{"compound": "Mo", "space_group": "Im-3m", "system": "ordered alloy with indium at a site fraction x = 1/16 on the molybdenum sublattice, charge-neutral Mo15In cell with Pm-3m symmetry, uniaxial tensile loading along [100], all other stress components relaxed to zero", "method": "r²SCAN", "remark": "not checked against measurements; earlier instabilities weren't tested", "ideal tensile strength σ_ideal at the first Cauchy stress maximum [GPa]": 23.7, "critical engineering strain εc at peak tensile stress [%]": 12.5, "change in ideal tensile strength relative to the pure host [%]": -24.8}
{"compound": "α-quartz SiO2", "space_group": "P3221", "system": "Ge on Si's site next to interstitial Na, charge 0, spin 1/2, about C1 symmetry, nucleus: Si with 4 O at 1.60 to 1.63 Å, 3.06 Å from the atom with the most spin", "method": "PBEsol on HSE06 geometries", "remark": "this charge is never the stable one", "Voronoi atomic spin population ρ [electrons]": 0.004}
{"compound": "amorphous In-Ga-Zn oxide (In:Ga:Zn = 2:1:1)", "system": "O atom (neighbours Zn at 1.98 Å (which has 5 O), In at 2.07 Å (6 O), In at 2.15 Å (7 O), In at 2.28 Å (6 O)), defect-free, quenched sample 8, 1 eV broadening, energy scale calibrated to ZnO's measured peak", "method": "LAK with a full core hole on r2SCAN geometries", "remark": "such values missed their lab check; a learned potential made the glass", "O K-edge absorption threshold (taken at a cross-section of 0.25 Mb) [eV]": 532.03, "intensity-weighted mean energy of the O K-edge absorption (528–548 eV) [eV]": 538.49, "E_peak (O K-edge XAS, peak 1 of 2) [eV]": 533.9, "energy of the 2nd of 2 peaks in the O K-edge XANES [eV]": 538.4}
{"compound": "hydroxylated monoclinic HfO2(-111), with 2.3 terminal OH and 2.3 bridging OH per nm²", "system": "band of the Hf-O stretch of O bonded to Hf and Si (mixed with the antisymmetric Hf-O stretch of O bonded to three Hf and Si; Si-O stretch of O bonded to three Hf and Si; one mode per cell) at the reacting site after the step O-H* + Si(nPr)Cl3 → O-Si(nPr)Cl2* + HCl, 1.3 nm² cell", "method": "GGA-PBEsol", "remark": "not checked against measurements; the product may have lower forms; rough, from few k-points", "in-plane IR intensity per cell (x + y) [km/mol]": 110}
{"compound": "zinc-blende GaAs", "space_group": "F-43m", "system": "Se_As–O_As, charge +1, spin 1/2, about Cs symmetry, nucleus: O with 3 Ga at 2.01 to 2.02 Å, part of the defect, 2.98 Å from the atom with the most spin", "method": "r2SCAN on HSE06 geometries", "remark": "this charge is never the stable one; in a test radical the isotropic part was over 25% off the all-electron value", "¹⁷O Fermi contact term [MHz]": -101, "uniaxial hyperfine constant b of the oxygen-17 nucleus (A∥ = a + 2b) [MHz]": -7.95}
{"compound": "B substituted at the Ta position in non-crystalline Ta4N", "system": "unweighted average over sites", "method": "PBEsol on r2SCAN geometries", "remark": "not checked against measurements; a learned potential made the glass; some hops differ from the host atom's; sites were chosen for an easy hop of the host's atom", "binding energy with an adjacent tantalum vacancy, positive when binding is favorable [eV]": -0.63, "vacancy-mechanism activation energy referenced to Ta self-diffusion, ΔEm − Eb with Eb positive for attraction [eV]": 0.89}
{"compound": "aqueous cleavage of the Si-N bond of the silicon-rich nitride cluster model Si(SiH3)2(NH2)-NHSiH3 by HF2⁻", "system": "associative pathway, 3 additional explicit waters, etchant concentration 1 mol/L", "method": "PBE0-D3(BJ)/SMD//B3LYP-D4", "remark": "this method missed its lab check; probably overstates the barrier, as another protonated group would leave first; ωB97M-V's Si-N barriers are far below those from measured etch rates", "activation free energy at 25 °C (largest rise from the reactants or any earlier minimum) [kJ/mol]": 58.3, "log10 of the reaction rate per bond in 1/s from the Eyring equation at 25 °C with 1 M etchant": 2.6}
{"compound": "zinc blende AlN co-doped with 4.17% In and 4.17% Y on the cation sites", "system": "fully relaxed, single Al44In2Y2N48 SQS", "method": "r2SCAN+rVV10", "cell volume normalised by the number of cation sites [Å³]": 21.68}
{"compound": "θ-Al2O3", "space_group": "C2/m", "system": "Vac_Al–N_O, charge -3, spin 1/2, on the Al site with 4 O at a mean 1.77 Å and the O site with 3 Al at a mean 1.83 Å, about Cs symmetry, nucleus: Al with 5 O at 1.87 to 2.06 Å and 1 N at 1.92 Å, 1.92 Å from the atom with the most spin, mean of 2 alike", "method": "HSE", "remark": "the isotropic part lacks core polarization", "isotropic component of the aluminum-27 hyperfine interaction [MHz]": -29.8, "²⁷Al anisotropic hyperfine constant b (A∥ = a + 2b) [MHz]": 2.25}
{"compound": "non-crystalline Ga2O3", "system": "O atom (bonded to 3 Ga; 3.46 Å from the defect) at an O vacancy holding one H (charge -1; as H on metal; the missing O was bonded to 3 Ga; nearest metals Ga at 1.4 Å, Ga at 1.5 Å, Ga at 2.6 Å, Ga at 2.8 Å and Ga at 3.4 Å)", "method": "LAK on r2SCAN geometries", "remark": "such values missed their lab check; a learned potential made the glass; the structure isn't a minimum in HSE06; metals trap two of the electrons", "¹⁷O QCC (C_Q) [MHz]": 6.07}
{"compound": "interstitial O near the interface of amorphous Al2O3 on amorphous InGaZn4O7", "system": "6.4 Å into the amorphous InGaZn4O7 from interface 2, bonded to 3 In at charge 0, bonded to 3 In at charge -2", "method": "r²SCAN", "remark": "one site in one model; shallow levels aren't counted; includes a wider rearrangement of the stack; the defect moves or rebonds away from this site; its depth differs with its charge", "stable charge state at the VBM of amorphous InGaZn4O7 [e]": 0.00, "equilibrium charge state at EF = EC in a-InGaZn4O7 [e]": -2}
{"compound": "gaseous Ni(CO)3(CNMe)", "system": "name: tricarbonyl(methyl isocyanide)nickel", "method": "G0W0@ωB97X-D3(BJ)//ωB97X-D3(BJ)", "remark": "not checked against measurements", "binding energy of occupied level 7, counted from the highest, with levels of like energy grouped [eV]": 16.0, "binding energy of occupied level 8, counted from the highest, with levels of like energy grouped [eV]": 16.8, "binding energy of occupied level 9, counted from the highest, with levels of like energy grouped [eV]": 18.5, "binding energy of occupied level 10, counted from the highest, with levels of like energy grouped [eV]": 18.9, "binding energy of occupied level 11, counted from the highest, with levels of like energy grouped [eV]": 18.9, "binding energy of occupied level 12, counted from the highest, with levels of like energy grouped [eV]": 25.3}
{"compound": "amorphous In2O3", "system": "O atom (bonded to 4 In; 3.40 Å from the defect) at an O vacancy (charge +2; the missing O was bonded to 4 In; nearest metals In at 2.2 Å, In at 2.6 Å, In at 2.7 Å, In at 2.8 Å and In at 3.6 Å)", "method": "HSE06 on r2SCAN geometries", "remark": "such values missed their lab check; a learned potential made the glass; includes a lasting rearrangement of the glass", "¹⁷O QCC (C_Q) [MHz]": -2.27}
{"compound": "amorphous In-Zn mixed oxide with a molar In-to-Zn ratio of 1:3", "system": "In atom (bonded to 5 O; 3.97 Å from the defect) at an O vacancy (charge +2; the missing O was bonded to 4 Zn; nearest metals Zn at 1.5 Å, Zn at 1.9 Å, Zn at 2.8 Å, Zn at 2.9 Å and Zn at 3.0 Å)", "method": "LAK on r2SCAN geometries", "remark": "such values missed their lab check, which had only other elements; a learned potential made the glass; includes a lasting rearrangement of the glass", "¹¹⁵In C_Q [MHz]": 123}
{"compound": "bare W(110) surface", "system": "one impact of a neutral 75 eV Ar atom, θi = 0°, aim point 0.1 Å off the centre of the largest gap between the top atoms, impact parameters 1.57 Å and 1.73 Å to two W atoms at the top, T = 0 K", "method": "r²SCAN", "remark": "not checked against measurements; an atom ended towards the impact's periodic image; a longer run might end differently; one trajectory, not a mean", "net energy change of the relaxed slab plus any departed species at rest, relative to the pristine slab and the free projectile [eV]": 3.53}
{"compound": "IrH(CO)3 + HI → IrH2I(CO)3 (gas phase, oxidative addition)", "method": "PBE0-D3(BJ)//ωB97X-D3(BJ)", "remark": "the same calculation in ωB97M-V missed its lab check on activation energies", "enthalpy of the singlet transition state relative to the separated reactants at 298 K [kJ/mol]": -35.2}
{"compound": "substitutional Rh at the Al site 4.9 Å below the Al/Sc-terminated Al3Sc(111) surface", "method": "RPBE on rescaled rev-vdW-DF2 geometries", "remark": "the same calculation in rev-vdW-DF2 missed its lab check on pure metals", "substitutional energy of Rh at the Al site (μ_Rh and μ_Al from the pure solids) [eV]": -0.95}
{"compound": "atomic H adsorbed on Si-terminated tetragonal WSi2(112) precovered with 7.2 H per nm²", "system": "1.24 nm² cell", "method": "rev-vdW-DF2", "remark": "this method missed its lab check on clean surfaces; the layer rearranges into a higher form than its reference, and a lower one may exist", "formation energy relative to H2(g) [eV]": -0.35, "change in adsorption energy relative to the clean surface (positive = weaker binding) [eV]": 0.22}
{"compound": "the aqueous cleavage of the Si-O bond of Si(NH2)(OH)2-OSiH3 (a cluster model of silicon oxynitride) by two HF", "system": "3 further explicit waters, etchant at 1 mol/L, its parts already together, associative path", "method": "LC-ωPBE-D3(BJ)/SMD//B3LYP-D4", "remark": "this method missed its lab check; the change with temperature is unreliable; probably overstates the barrier, as another protonated group would leave first", "log10(k_Eyring/s⁻¹) per bond at 80 °C with 1 mol/L pre-associated etchant": 6.6}
{"compound": "CoSi2(110), Co/Si-terminated: cyclo[C(CCH3)CHCHCHCH]* → cyclo[C(CCH2)CHCHCHCH]* + H*", "method": "harmonic transition-state theory on rev-vdW-DF2", "remark": "this method missed its lab check on barriers; the surface itself rearranges", "log10 kf(200 °C) in s⁻¹": 4.1, "log10 kf(300 °C) in s⁻¹": 5.5, "log10 kf(400 °C) in s⁻¹": 6.6}
{"compound": "oxidation of the Si–Si bond in the silicon cluster model SiH(SiH3)2-SiH3 by HO2⁻ in aqueous solution", "system": "2 additional explicit water molecules, 1 M etchant, stepwise oxidation", "method": "r2SCAN-D4/SMD//B3LYP-D4", "remark": "this method missed its lab check; the change with temperature is unreliable", "log10 of the reaction rate per bond in 1/s from the Eyring equation at 80 °C with 1 M etchant": 6.3}
{"compound": "HBr-covered rutile GeO2(110) (2.8 HBr/nm², initially bare)", "system": "A = 1.07 nm² per surface cell", "method": "r2SCAN+rVV10", "remark": "sensitive to the slab's thickness", "q_Ge from Bader analysis before modification, averaged over surface Ge that will bond to 1 added Br [e]": 2.53, "mean QTAIM (Bader) atomic charge of surface Ge in the modified surface, 1 added Br attached [e]": 2.40, "average backbond length to O before the modification for surface Ge bound to 1 of the added Br (intact backbonds only) [angstrom]": 1.852, "average length of the unbroken Ge–O back bonds after surface modification, for surface Ge atoms with 1 added Br attached [angstrom]": 1.921}
{"compound": "diamond cubic Si", "space_group": "Fd-3m", "system": "In_Si–Ge_Si, spin state with total moment 1 μB for defect charge 0 and 0 μB for defect charge -1", "method": "DD-r2SCAN", "remark": "from an extrapolated curve; such values missed their lab check", "energy released on relaxing charge state 0 from the equilibrium geometry of charge state -1 to its own [eV]": 0.04, "Huang–Rhys factor S for relaxation in charge state 0 from the geometry of charge state -1": 1.8}
{"compound": "4H-SiC", "space_group": "P6_3mc", "system": "F_C–C_Si, hk pair with h on the Si sublattice and k on the C sublattice, net magnetic moment 0 μB when the charge is +1 and 1 μB when it is 0", "method": "HISS", "remark": "may be a broken-symmetry spin state; such values missed their lab check", "energy released on relaxing charge state +1 from the equilibrium geometry of charge state 0 to its own [eV]": 0.89, "energy released on relaxing charge state 0 from the equilibrium geometry of charge state +1 to its own [eV]": 0.84}
{"compound": "WC", "space_group": "P-6m2", "system": "self-supporting film (orientation (11-20), thickness 3.06 nm), thickness of 21 atomic planes", "method": "PBEsol on rescaled r2SCAN geometries", "remark": "functionals differ widely on its moments", "maximum atomic magnetic moment [μB]": 0.00}
{"compound": "amorphous Ga-Zn mixed oxide with a molar Ga-to-Zn ratio of 1:5", "system": "Ga atom (neighbours O at 1.86, 1.91 and 1.93 Å; nearest metal Zn at 3.02 Å; 1.8 Å from the defect) with the most spin in its sphere at an O vacancy holding one H (charge 0; as H on metal; the missing O was bonded to 1 Ga and 2 Zn; nearest metals Ga at 1.8 Å, Zn at 1.9 Å, Zn at 1.9 Å, Zn at 3.2 Å and Zn at 3.3 Å)", "method": "r²SCAN", "remark": "a learned potential made the glass; it may ionize in a larger cell; this form is never the stable one in HSE06", "l = 0 component of the spin population in the atom's PAW augmentation sphere [electrons]": 0.170, "α minus β p-electron population in the atom's PAW sphere [electrons]": 0.109, "d-orbital spin population in the atom's PAW sphere [electrons]": -0.001}
{"compound": "Sc-doped polar orthorhombic Hf0.75Zr0.25O2 (Pca2₁) with Sc on 12.5% of cation sites and charge-compensating vacancies on 3.12% of O sites", "system": "fully relaxed (zero stress), one Hf21Zr7Sc4O62 SQS realization, single ferroelectric domain, Voigt axes 1 ∥ long lattice vector and 3 ∥ P counted from fluorite", "method": "r2SCAN+rVV10", "remark": "not checked against measurements", "elastic stiffness coefficient c11 (Voigt notation) [GPa]": 347, "elastic stiffness coefficient c22 (Voigt notation) [GPa]": 403, "elastic stiffness coefficient c33 (Voigt notation) [GPa]": 414, "elastic stiffness coefficient c23 (Voigt notation) [GPa]": 136, "elastic stiffness coefficient c13 (Voigt notation) [GPa]": 112, "elastic stiffness coefficient c12 (Voigt notation) [GPa]": 146}
{"compound": "amorphous In-Ga oxide (In:Ga = 1:5)", "system": "Ga atom (bonded to 5 O at 1.86 to 2.00 Å), defect-free, quenched sample 7", "method": "r²SCAN", "remark": "such values missed their lab check; a learned potential made the glass; the sign means little, as η is near 1", "⁷¹Ga QCC (C_Q) [MHz]": -15.4, "EFG asymmetry parameter η": 0.92}
{"compound": "single N atom inserted into amorphous TaC", "system": "one supercell, lowest-energy site, Ta at 2.09, 2.10, 2.21, 2.23 and 2.45 Å, without ZPE", "method": "PBEsol on rescaled r2SCAN geometries", "remark": "not checked against measurements; the glass itself settled at a site, which makes this unsure; a cell of the glass isn't fully settled; a most stable site has a host atom moved to another place, and a lower one may have been missed; a learned potential made the glass", "solution energy per atom at the most stable site relative to N2 gas [eV]": -2.51}
{"compound": "Re(0001) + 3.8 F nm⁻² (terrace)", "system": "etch step *ReF4 + *F → ReF5(g) (the Re is an adatom, and takes F from the terrace), A = 1.05 nm² per surface cell", "method": "r2SCAN+rVV10", "zero-point vibrational energy correction to the activation barrier [eV]": 0.00}
{"compound": "Ti", "space_group": "P6_3/mmc", "system": "self-supporting film (orientation (10-11), thickness 1.11 nm), 10 atomic planes, top and bottom Ti-terminated and truncated 0.37 Å above the next plane, [11-2-3] transport at 300 K", "method": "PBEsol on rescaled r2SCAN geometries", "remark": "not checked against measurements; functionals differ widely on its moments", "width-normalised ballistic conductance for a chemical potential shift of -0.2 eV [G₀/nm]": 4.59, "width-normalised ballistic conductance for a chemical potential shift of -0.1 eV [G₀/nm]": 4.10, "width-normalised ballistic conductance for a chemical potential shift of +0.1 eV [G₀/nm]": 4.21, "width-normalised ballistic conductance for a chemical potential shift of +0.2 eV [G₀/nm]": 3.92}
{"compound": "amorphous In-Zn mixed oxide with a molar In-to-Zn ratio of 5:1", "system": "O atom (neighbours In at 2.16 Å (which has 5 O), In at 2.21 Å (6 O), In at 2.27 Å (6 O), In at 2.29 Å (6 O)), pristine, quenched model 4", "method": "r2SCAN ΔSCF", "remark": "not checked against measurements; a learned potential made the glass", "O 1s core-level shift (CLS) from the mean O binding energy in the pristine film [eV]": 0.04}